Computed values

compound	space group	system	method	result
ScCuSi	P31m	-	DFT-PBE	density of states within about 0.4 eV of the Fermi level 0.245 states/eV per atom
Si4Ge3C	P-43m	-	GFN1-xTB (tight binding)	density of states within about 0.4 eV of the Fermi level 0.168 states/eV per atom; highest zone-centre vibration of the computed cell 427.7 cm⁻¹; energy of mixing from SiC and SiGe in the F-43m structure 138.3 meV/atom
ZrTiN2	Amm2	neutral point defect Va_Ti (site 1 of 3), 24-atom cell	DFT-PBE	density of states within about 0.4 eV of the Fermi level 0.334 states/eV per atom
GaAl	R-3m	-	RPBE	density of states within about 0.4 eV of the Fermi level 0.411 states/eV per atom
Re2MoO9	Cmmm	-	DFT-PBE	density of states within about 0.4 eV of the Fermi level 0.311 states/eV per atom
ZrMoN2	P-6m2	neutral Mo vacancy, 32-atom cell	DFT (LDA)	density of states within about 0.4 eV of the Fermi level 0.426 states/eV per atom
Ti5Ge3	P63/mcm	neutral point defect N_i, 32-atom cell	DFT-r2SCAN	density of states within about 0.4 eV of the Fermi level 0.649 states/eV per atom
Au5CuSn6	C2/m	-	DFT-PBEsol	density of states within about 0.4 eV of the Fermi level 0.398 states/eV per atom